Computed values

r2SCAN gives Mn$_{W}$[0] in Ti$_5$WMn$_4$ (space group P4/mmm, #123) (cell size N$_{atoms}$ = 40) a spin polarization near the Fermi level of -55.26 % and a maximum local spin moment of 3.205 μB.
HSE06 gives a (1 0 0)-oriented surface of BaPt$_4$In$_6$ (space group I-42m, #121) (t$_{film}$ = 10.6 Å) (remark: doubtful: it includes the strain energy of another functional's geometry) a surface energy σ of 1.35 J m-2.
SOGGA predicts that V$_{Ga}$[0] (site 3 of 4) in Ga$_4$Al$_2$BP$_7$ (space group R3m, #160) (56-site supercell, all Δμ = 0 relative to the elemental phases) (remark: doubtful) has an E$_{form}$ of 3.91 eV.
MS0 predicts that B substituting for Ge in clinopyroxene MgGeO3 (space group C2/c) (12.5% B) has a total spin moment per cell of 1 μB and a maximum local spin moment of 0.687 μB.
r2SCAN gives a neutral Au vacancy (14-fold site) in CaPd2Au10 (space group P-1) (26-atom cell) an average outward breathing displacement of the defect's nearest neighbours of -0.027 Å and a maximum host-atom displacement Δr$_{max}$ of 0.114 Å.
HSE06 gives the (010) surface of Pb4SnS4Se (space group Imm2) (11.8 Å film) a mean nearest-neighbour distance of 2.689 Å, a separation of the film's two opposite outermost atomic planes of 9.576 Å and a shortest interatomic distance of 2.544 Å.
MACE-MPA-0 (machine-learned potential) predicts that Li$_{Ag}$ (site 2 of 4) in Ag$_4$Al$_7$ (space group P1, #1) (1 in every 12 substituted) (remark: doubtful) has a substitutional energy of -0.51 eV.
optB88-vdW gives Bi substituting for Se in Sr3Sc2Cu2O5Se2 (space group I4/mmm) (1 in 4) (remark: doubtful: it includes the strain energy of another functional's geometry) a substitutional energy of 2.51 eV.
MACE-MPA-0 (machine-learned potential) gives Cd$_{In}$ (next to 3 As and 1 P) in ordered In$_{0.8}$Ga$_{0.2}$P$_{0.4}$As$_{0.6}$ (space group C2, #5) (1 in every 12 substituted) a substitutional energy of 0.21 eV.
HSE06 gives a (1 0 0)-oriented surface of ZrPbO$_4$ (space group I4$_1$md, #109) (t$_{film}$ = 10.4 Å) a surface energy σ of 0.98 J m-2.
LDA gives As$_{S}$ in Ag$_2$HgSiSSe$_3$ (space group Cm, #8) (1 in every 4 substituted) a substitutional energy of 1.50 eV.
PBEsol predicts that Sb$_{In}$[0] (site 4 of 5) in In$_5$SnSb$_3$Te (space group P1, #1) (cell size N$_{atoms}$ = 30) has an average outward breathing displacement of the defect's nearest neighbours of 0.113 Å and a maximum host-atom displacement Δr$_{max}$ of 0.514 Å.
PBEsol gives CaF2-type NiSi$_2$ a compression modulus of 156 GPa.
HSE12s predicts that Ir$_{Pt}$ in L12 Pt$_3$In (space group Pm-3m, #221) (1 in every 24 substituted) has a density of electronic states g(E) within roughly 0.4 eV on either side of the Fermi level of 0.546 states/eV per atom.
EV93 predicts that Cl$_{S}$ (site 1 of 4) in RbSbS$_2$ (space group P-1, #2) (1 in every 16 substituted) has a total spin moment per cell of 1.012 μB and a maximum local spin moment of 0.316 μB.
HISS gives a film with its surfaces parallel to the (10-10) planes of CsMo$_3$Te$_3$ (thickness ~9 Å, Na replacing the outermost Cs atoms) a calculated E$_g$ of 0.00 eV.